Calculated properties

r²SCAN gives trigonal InGaAlP3 in P3m1, trigonal (biaxially strained by +1.5% in the (0001) plane) a volume of 22.6 Å³/atom.